{"compound": "LaRhPdIn", "space_group": "P6̄m2, hexagonal", "method": "r²SCAN", "colour CIELAB (L*)": 76, "colour CIELAB (a*)": 1, "colour CIELAB (b*)": -1, "colour CIELAB (C*)": 2}
{"compound": "Hf₂S", "space_group": "P6₃/mmc, hexagonal", "method": "r²SCAN", "field gradient Vzz (Hf) [×10²¹ V/m²]": -0.76, "field gradient's asymmetry (Hf)": 0.00, "quadrupole coupling size (Hf) [MHz]": 62.3, "highest NQR line (Hf) [MHz]": 13.4, "field gradient Vzz (S) [×10²¹ V/m²]": 1.96, "field gradient's asymmetry (S)": 0.00}
{"compound": "HfGeSe₆", "space_group": "C2/m, monoclinic", "method": "r2SCAN+rVV10 shifted to the HSE06 gap", "refractive index at 589 nm (perpendicular to the bc plane)": 3.16, "refractive index at 589 nm (along b)": 4.18, "refractive index at 589 nm (along c)": 4.40}
{"compound": "Hf₂ZrNiPd₃As₄", "space_group": "Pm, monoclinic", "method": "r²SCAN", "quadrupole coupling size (Ni) [MHz]": 4.73, "highest NQR line (Ni) [MHz]": 2.45}
{"compound": "InSnSe3", "space_group": "P-1", "method": "r2SCAN+rVV10", "field gradient Vzz (In) [×10²¹ V/m²]": 6.49, "field gradient's asymmetry (In)": 0.30, "quadrupole coupling size (In) [MHz]": 121, "highest NQR line (In) [MHz]": 20.1, "field gradient Vzz (Sn) [×10²¹ V/m²]": 5.74, "field gradient's asymmetry (Sn)": 0.69}
{"compound": "Cu₃SeS", "space_group": "Ama2, orthorhombic", "method": "r²SCAN", "nearest neighbours (Cu–S) [Å]": 2.19, "nearest neighbours (Cu–Se) [Å]": 2.38}
{"compound": "KY₂AuTe₄", "space_group": "Cmcm, orthorhombic", "method": "r2SCAN+rVV10", "electrons per atom (filled shells, K 3p)": 6.0, "band centre from the valence band top (filled shells, K 3p) [eV]": -14.18, "electrons per atom (filled shells, Y 4d)": 1.9, "electrons per atom (filled shells, Au 5d)": 9.8, "band centre from the valence band top (filled shells, Au 5d) [eV]": -4.29, "electrons per atom (filled shells, Te 5s)": 1.7}
{"compound": "Ag₇Zn₂Ga₃", "space_group": "P2/m, monoclinic", "method": "r²SCAN", "mean Bader basin volume (Ag) [Å³]": 17.8, "mean Bader basin volume (Zn) [Å³]": 14.7, "mean Bader basin volume (Ga) [Å³]": 16.1}